DFT results

Within RPBE//rev-vdW-DF2, CH₃OH* → CH₃O* + H* on the Al-terminated RuAl(100) surface is found to have an activation barrier from the adsorbed reactant of 0.42 eV and an energy of the transition state relative to the gas-phase reactant of 0.12 eV.